First-principles data

a-InGaZnO (In:Ga:Zn = 1:3:6), O atom (bonded to 2 In, 1 Ga and 1 Zn; 2.62 Å from the defect) at interstitial H (charge -1; as a hydroxyl; nearest metals Zn at 2.4 Å, Zn at 2.7 Å, In at 2.7 Å, In at 2.7 Å and In at 2.8 Å) by r²SCAN (remark: such values missed their lab check; a learned potential made the glass; metals trap two of the electrons, and in HSE06 such forms are almost never as stable as charge +1; includes a lasting rearrangement of the glass) -> electric quadrupole coupling constant C_Q of the O-17 nucleus 1.49 MHz, EFG tensor asymmetry 0.83
W native oxide, modeled as a-WO3 with 4.1 OH/nm², reaction O-H* + MoF6 → O-MoF5* + HF, 1.46 nm² cell, gas at 10 Pa by transition-state theory on r2SCAN+rVV10 (remark: this method missed its lab check on sticking probabilities; an upper limit; one patch of a glass that a learned potential made; with estimated vibrations) -> E_a(from adsorbed state, 250 °C) in the Arrhenius rate law 0.77 eV, log₁₀ of the Arrhenius prefactor for the surface reaction starting from the adsorbed state, in s⁻¹, at 250 °C 10.8, log10 of the rate constant from the adsorbed state in s⁻¹ at 250 °C 3.4, log10 of the reactive uptake coefficient at 250 °C -7.9
amorphous InGaZnO4 surface at a coverage of 6.9 OH per nm², C atom (bonded to 3 H and N; one of 6 alike) of intact adsorbed HfCp(NMe2)3, coverage 0.86 per nm² by r2SCAN ΔSCF on r2SCAN+rVV10 geometries (remark: its lab check passed, but had no case like this; one small patch, and a learned potential made the glass; the surface is metastable, as it has a lower form) -> binding energy E_b of the carbon 1s level with respect to the vacuum level of the surface without adsorbates (calibrated to one measured line) 290.38 eV
W [Im-3m, No. 229], interstitial H atom (H_i), under 1 bar of H2, if no compound forms by RPBE on rescaled r2SCAN geometries -> log₁₀ solubility of H (H/host atomic ratio) at 100 °C -18.0, log₁₀ solubility of H (H/host atomic ratio) at 400 °C -11.3, log₁₀ solubility of H (H/host atomic ratio) at 800 °C -8.2